Calculated properties

According to DFT (PBEsol), ZnSe (space group P6_3mc, #186) (-1.6% uniaxial strain parallel to [11-20]) has a calculated band gap of 1.19 eV. In the lab, unstrained ZnSe (F-43m) shows a band gap of 2.69 eV (bulk, UV-Vis absorption).
At the PBEsol+DMFT level, Sc2FeAlC (space group P4/mmm) shows a calculated band gap of 0.00 eV.
At the hybrid DFT (HSE06) level, FeCo2Ni2 (space group R3m, #160) (-1.5% (0001) biaxial strain) shows a calculated band gap of 0.00 eV.
At the DFT (LDA) level, Mg4ZnCdO6 (space group C2, #5) shows a calculated band gap of 1.98 eV.
At the HSE06+D3 level, C2HgN2 (space group I-42d) (+3% shear strain between [110] and [001]) shows a calculated band gap of 6.26 eV.
At the MS0 level, HfWTi3C5 (space group R3m, #160) (external pressure of 6 GPa) shows a calculated band gap of 0.00 eV.
According to hybrid DFT (HSE06), Rb3TcO4 (space group I-42m, #121) (-1% uniaxial strain parallel to [100]) has a calculated band gap of 2.25 eV.
At the WC level, Cu2HgTiS4 (space group I-42m, #121) (+2.25% uniaxial deformation along [100], cell otherwise fixed) shows a calculated band gap of 0.40 eV.
According to HSE06+D3(BJ), C4H10Se (space group P1, #1) (at the lattice parameters of C4H10S) has a calculated band gap of 4.40 eV.
At the DFT (r2SCAN) level, La2TiZnAs2O2 (space group P-4m2) (+1.5% uniaxial strain along [100]) shows a calculated band gap of 0.00 eV.
At the DFT (PBEsol) level, CrNi2Al (space group P4/mmm, #123) shows a calculated band gap of 0.00 eV.
According to DFT (r2SCAN), Zr6FeAl2 (space group P-62m, #189) has a calculated band gap of 0.00 eV.
At the BEEF-vdW level, BiSb (space group R3m, #160) shows a calculated band gap of 0.00 eV.
At the DD-r2SCANH level, GaSnO3 (space group P-31m, #162) (at the lattice parameters of AlSnO3) shows a calculated band gap of 4.51 eV.
At the GFN1-xTB (tight binding) level, TiO3 (space group Cmcm, #63) shows a calculated band gap of 2.00 eV.
At the HISS level, BaAgAl2 (space group R-3m) (on the lattice of BaAgZn2) shows a calculated band gap of 0.00 eV.
According to PBEsol+DMFT, CrRhPtPd (space group P4mm) (+1.5% biaxial strain in the (100) plane) has a calculated band gap of 0.00 eV.
According to SCAN+rVV10, ordered Cd0.4Zn0.6Se (space group I-4m2, #119) has a calculated band gap of 1.21 eV.
At the PBEsol+SOC level, WCo5 (space group Cmmm, #65) shows a calculated band gap of 0.00 eV.
At the DFT (r2SCAN) level, RuCo5Cu2 (space group P-6m2, #187) (shear strain of +2.25% between the [11-20] and [0001] directions) shows a calculated band gap of 0.00 eV.
According to hybrid DFT (HSE06), Ba3Mg6Pt3Ag2Au (space group Fmm2, #42) (+3% (010) biaxial strain) has a calculated band gap of 0.00 eV.
According to hybrid DFT (HSE06), Pt2NiCu3 (space group C2/m, #12) has a calculated band gap of 0.00 eV.
According to hybrid DFT (HSE06), Ti2Nb3CrN6 (space group P3m1, #156) (at the lattice parameters of Hf2Nb3CrN6) has a calculated band gap of 0.00 eV.
According to PBE0, ordered In0.2Sc0.8N (space group I4/m, #87) has a calculated band gap of 2.67 eV.